Computed values

compound & case & functional & remark & result \\
\hline
the reaction CCCC(C)O* → CCCCC* + O* on Al/Cu-terminated θ-CuAl2(101) & - & harmonic transition-state theory on RPBE//rev-vdW-DF2 & the surface itself rearranges & log10 k$_{fwd}$ (s⁻¹) at 200 °C 3.7; log10 k$_{fwd}$ (s⁻¹) at 300 °C 5.4; log10 k$_{fwd}$ (s⁻¹) at 400 °C 6.6; log10 of the reverse rate coefficient in s⁻¹ per surface site at 300 °C, for unit coverages of the reacting species -3.6 \\
unfunctionalized NiAl(110) & ordered monolayer of the carboxylic acid C12H22O2 (R-COOH → RCOO* + ½ H2, R = undec-10-enyl), packing density 3.46 molecules/nm², 2 per supercell & r²SCAN+rVV10 on rev-vdW-DF2 geometries & not checked against measurements & SAM formation energy per molecule vs the unfunctionalized surface and gas-phase precursor (negative if exothermic) -2.28 eV; work function Φ of the uncoated substrate 4.86 eV \\